Q: What does PBE0-D3(BJ) give for the gas-phase reaction BCl2(OSiH3) → BCl(OSiH3) + Cl?
A: The B-Cl distance to the leaving ligand in the reactant is 1.765 Å, the total Wiberg-Mayer bond order to the leaving ligand is 1.13, the relaxed force constant of the bond that breaks is 321 N/m, the Bader charge on the leaving ligand in the reactant is -0.71 e and the electronic dissociation energy to unrelaxed fragments is 504 kJ/mol.

Task: estimate the PBE0-D3(BJ) result for the gas-phase reaction BCl2(NMe2) → BCl(NMe2) + Cl.
Answer: B-Cl distance to the leaving ligand in the reactant 1.769 Å, total Wiberg-Mayer bond order to the leaving ligand 1.11, relaxed force constant of the bond that breaks 323 N/m, Bader charge on the leaving ligand in the reactant -0.72 e and electronic dissociation energy to unrelaxed fragments 505 kJ/mol

Task: estimate the PBE0-D3(BJ) result for the gas-phase reaction BMeCl2 → BMeCl + Cl.
Answer: B-Cl distance to the leaving ligand in the reactant 1.751 Å, total Wiberg-Mayer bond order to the leaving ligand 1.21, relaxed force constant of the bond that breaks 335 N/m, Bader charge on the leaving ligand in the reactant -0.71 e and electronic dissociation energy to unrelaxed fragments 512 kJ/mol